Calculated properties

[PBEsol] Sb at the Σ5 (001) twist grain boundary in bcc Mo, one solute atom per 0.99 nm² (remark: only its sign in r2SCAN was checked against measurements): free-surface minus interface segregation energy per solute atom (Rice-Wang, negative = embrittling), with the most stable site on either fracture surface = -2.77 eV
[RPBE] magnesium segregated at the Cu(001)∥TiN(001) coincidence interface, area per solute 0.83 nm², supercell with 13:9 surface cells, rotation angle 33.7°, in-plane strains in TiN of 1.5% and 1.5% (remark: the same calculation in r2SCAN missed its lab check; an idealized interface, with no sites tried inside the TiN): Rice-Wang ΔW_sep per solute, solute retained on the cleaved Cu surface (< 0 embrittling) = 0.23 eV
[r2SCAN] interfacial Fe at coincident Cu(111)/Ru(0001), one solute per 0.72 nm² of interface, lattice-matched at 13:12 surface cells with a 16.1° twist, mismatch strain of -2.7% and -2.7% taken up by Ru (remark: this method missed its lab check; an idealized interface, with no sites tried inside the Ru; the conductor would break within itself first): Rice-Wang ΔW_sep per solute, solute retained on the cleaved Ru surface (< 0 embrittling) = 0.48 eV, change in work of separation per unit area (solute on the Ru fracture surface) = 0.11 J/m²
[PBEsol] Mo solute atom at the Σ3 (112) symmetric tilt grain boundary about [1-10] in fcc Ir, solute coverage of one atom per 0.72 nm² (remark: only its sign in r2SCAN was checked against measurements): free-surface minus interface segregation energy per solute atom (Rice-Wang, negative = embrittling), with the most stable site on either fracture surface = -0.24 eV
[PBEsol] C-for-Si substitution at the CSL interface of tetragonal WSi2(110) and WC-type TaN(0001) (Ta-terminated), area per solute 0.71 nm², supercell with 4:9 surface cells, rotation angle 0.2°, in-plane strains in TaN of 3.1% and 2.3% (remark: the same calculation in r2SCAN missed its lab check; an idealized interface, with no sites tried inside the TaN; the conductor would break within itself first): Δ(2γ_int) per solute atom in the Rice-Wang model, solute on the TaN fracture surface (negative = embrittling) = -0.27 eV
[PBEsol] sulfur segregated at the Ru(0001)∥Ta-terminated WC-type TaN(0001) coincidence interface, area per solute 1.01 nm², supercell with 16:13 surface cells, rotation angle 13.9°, in-plane strains in TaN of 2.2% and 2.2% (remark: the same calculation in r2SCAN missed its lab check; an idealized interface, with no sites tried inside the TaN; the conductor would break within itself first): Rice-Wang ΔW_sep per solute, solute retained on the cleaved Ru surface (< 0 embrittling) = -2.76 eV
[PBEsol] Co on a Si site at the Σ5 (210)[001] symmetric tilt grain boundary of CaF2-type NiSi2, solute coverage of one atom per 1.30 nm² (remark: not checked against measurements; the fracture surfaces are metastable; the cut leaves faces that lie above the crystal's plain ones): Rice-Wang ΔW_sep per solute, no solute migration to a better surface site after cleavage (< 0 embrittling) = 0.79 eV
[PBEsol] Co_Si substitutional defect at the (101) twin boundary in MnP-type NiSi, solute coverage of one atom per 1.01 nm² (remark: not checked against measurements; the fracture surfaces are metastable): free-surface minus interface segregation energy per solute atom (Rice-Wang, negative = embrittling), with the most stable site on either fracture surface = -1.10 eV
[PBEsol] TiSi2 (Strukturbericht C54), (131) twin boundary, Mn on Ti site, 1 solute atom per 0.73 nm², axes chosen with a < b < c (remark: not checked against measurements): Rice-Wang ΔW_sep per solute, no solute migration to a better surface site after cleavage (< 0 embrittling) = -0.27 eV
[r2SCAN] Mg at the Ta-terminated Cu(111)/B1-TaN(111) coincidence interface, area per solute 0.72 nm², supercell with 13:9 surface cells, rotation angle 13.9°, in-plane strains in TaN of -2.3% and -2.3% (remark: this method missed its lab check; an idealized interface, with no sites tried inside the TaN; the partner has distorted; the conductor would break within itself first): Rice-Wang ΔW_sep per solute, solute retained on the cleaved Cu surface (< 0 embrittling) = -0.47 eV, change in work of separation per unit area (solute on the Cu fracture surface) = -0.10 J/m²
[PBEsol] fluorine at the (20-21)[1-210] symmetric tilt grain boundary in hcp ruthenium, solute coverage of one atom per 0.72 nm² (remark: only its sign in r2SCAN was checked against measurements): free-surface minus interface segregation energy per solute atom (Rice-Wang, negative = embrittling), with the most stable site on either fracture surface = -3.93 eV
[RPBE] N at the Σ5 (210)[001] symmetric tilt grain boundary in fcc Au, one solute atom per 0.76 nm² (remark: only its sign in r2SCAN was checked against measurements): Rice-Wang ΔW_sep per solute, no solute migration to a better surface site after cleavage (< 0 embrittling) = -0.65 eV
[RPBE] W segregated to the coincidence interface between Cu(111) and C-terminated 3C-SiC(-1-1-1), area per solute 0.72 nm², supercell with 13:9 surface cells, rotation angle 13.9°, in-plane strains in SiC of -1.4% and -1.4% (remark: the same calculation in r2SCAN missed its lab check; an idealized interface, with no sites tried inside the SiC): Rice-Wang ΔW_sep per solute, solute retained on the cleaved Cu surface (< 0 embrittling) = 0.67 eV
[RPBE] interstitial C at the Σ5 symmetric tilt grain boundary (310)[001] in Al3Sc with the L12 (Cu3Au) structure, solute coverage of one atom per 1.06 nm² (remark: not checked against measurements): Rice-Wang ΔW_sep per solute, no solute migration to a better surface site after cleavage (< 0 embrittling) = -0.07 eV
[RPBE] Nb at the Σ5 (310)[001] symmetric tilt grain boundary in fcc Rh, one solute atom per 0.91 nm² (remark: only its sign in r2SCAN was checked against measurements): free-surface minus interface segregation energy per solute atom (Rice-Wang, negative = embrittling), with the most stable site on either fracture surface = -0.14 eV
[RPBE] Ga at the fcc Cu Σ17(410)[001] symmetric tilt grain boundary, solute coverage of one atom per 0.79 nm² (remark: only its sign in r2SCAN was checked against measurements): Rice-Wang ΔW_sep per solute, no solute migration to a better surface site after cleavage (< 0 embrittling) = -0.21 eV
[r2SCAN] Ag at the Σ3 (112)[1-10] symmetric tilt grain boundary of bcc W, solute coverage of one atom per 0.74 nm² (remark: only its sign was checked against measurements): free-surface minus interface segregation energy per solute atom (Rice-Wang, negative = embrittling), with the most stable site on either fracture surface = -2.36 eV, segregation-induced change in ideal work of fracture per unit area, solute at its most stable site on either fracture surface = -0.51 J/m²
[PBEsol] Mo on an interfacial Si site (coincidence interface, Si-terminated CoSi2(111) / β-Si3N4(0001)), area per solute 0.49 nm², supercell with 4:1 surface cells, rotation angle 0°, in-plane strains in Si3N4 of -1.2% and -1.2% (remark: the same calculation in r2SCAN missed its lab check; an idealized interface, with no sites tried inside the Si3N4; depends on the coverage, as the cell is narrow; the fracture surfaces are metastable): Δ(2γ_int) per solute atom in the Rice-Wang model, solute on the CoSi2 fracture surface (negative = embrittling) = -0.28 eV
[r2SCAN] Mn-doped Rh(111)/bcc Ta(110) coincidence interface, one solute per 0.75 nm² of interface, lattice-matched at 6:5 surface cells with a 19.5° twist, mismatch strain of -0.4% and -2.4% taken up by Ta (remark: this method missed its lab check; an idealized interface, with no sites tried inside the Ta; the host has moments that may be an artifact; the conductor would break within itself first): Rice-Wang ΔW_sep per solute, solute retained on the cleaved Rh surface (< 0 embrittling) = -0.20 eV, change in work of separation per unit area (solute on the Rh fracture surface) = -0.04 J/m²
[RPBE] Co substituting for Cu at the coincidence interface of Al-terminated θ-CuAl2(001) with Ti(0001), one solute per 1.08 nm² of interface, lattice-matched at 3:15 surface cells with a 15° twist, mismatch strain of 0.1% and -3.6% taken up by Ti (remark: the same calculation in r2SCAN missed its lab check; an idealized interface, with no sites tried inside the Ti; the partner has distorted; the interface was relaxed in a higher electronic state; its electronic state is unsure; the conductor would break within itself first; the fracture surfaces are metastable): Δ(2γ_int) per solute atom in the Rice-Wang model, solute on the CuAl2 fracture surface (negative = embrittling) = -0.18 eV
[rev-vdW-DF2] Al at the coincidence interface of Ru(0001) with two sheets of graphene, one solute atom per 0.82 nm², matched at 13:16 surface cells, rotated by 13.9°, graphene strained by -1% and -1% (remark: the same calculation in r2SCAN missed its lab check; an idealized interface, with no sites tried inside the graphene): Rice-Wang ΔW_sep per solute, solute retained on the cleaved Ru surface (< 0 embrittling) = -0.16 eV
[RPBE] B20 CoSi(001)/TiN(111) CSL heterointerface (N-terminated TiN) with interstitial C, area per solute 1.15 nm², supercell with 6:15 surface cells, rotation angle 0°, in-plane strains in TiN of 1.5% and -2.4% (remark: the same calculation in r2SCAN missed its lab check; an idealized interface, with no sites tried inside the TiN; the host has moments that may be an artifact; the interface was relaxed in a higher electronic state): Δ(2γ_int) per solute atom in the Rice-Wang model, solute on the CoSi fracture surface (negative = embrittling) = 1.24 eV
[r2SCAN] P replacing Sc at the coincidence interface between Al3Sc(111) and Ru(0001), one solute per 0.87 nm² of interface, lattice-matched at 3:13 surface cells with a 16.1° twist, mismatch strain of 2.7% and 2.7% taken up by Ru (remark: this method missed its lab check; an idealized interface, with no sites tried inside the Ru; the conductor would break within itself first): Rice-Wang ΔW_sep per solute, solute retained on the cleaved Ru surface (< 0 embrittling) = -0.78 eV, change in work of separation per unit area (solute on the Ru fracture surface) = -0.14 J/m²
[RPBE] As-doped Cu(111)/bcc Ta(110) coincidence interface, one solute per 0.78 nm² of interface, lattice-matched at 14:10 surface cells with a 10.2° twist, mismatch strain of 3.1% and -2.7% taken up by Ta (remark: the same calculation in r2SCAN missed its lab check; an idealized interface, with no sites tried inside the Ta; the conductor would break within itself first): Rice-Wang ΔW_sep per solute, solute retained on the cleaved Cu surface (< 0 embrittling) = -0.40 eV